Calculated properties

Calculations on K3LiCr2Cl9 (P-3m1) with r²SCAN+U yield a N_v at 300 K of 1.5e+20 per cm³, a VB1–VB2 splitting in the spin channel of the VBM of 1.47 eV and a depth of the opposite-spin valence-band top below the VBM of 1.84 eV. Calculations on CuSc2(P2O7)2 (P21/c) with DFT-r2SCAN yield a N_v at 300 K of 1.8e+20 per cm³, a VB1–VB2 splitting in the spin channel of the VBM of 0.00 eV and a depth of the opposite-spin valence-band top below the VBM of 0.26 eV. With r²SCAN+U, we obtain for Ca2Cr(PO4)2·2H2O (P-1) a N_v at 300 K of 5e+20 per cm³, a VB1–VB2 splitting in the spin channel of the VBM of 0.84 eV and a depth of the opposite-spin valence-band top below the VBM of 2.55 eV. Calculations on Ce2CoTiS5 (Cmc21) with DFT-r2SCAN yield a N_v at 300 K of 2.7e+19 per cm³, a VB1–VB2 splitting in the spin channel of the VBM of 0.03 eV and a depth of the opposite-spin valence-band top below the VBM of 0.04 eV.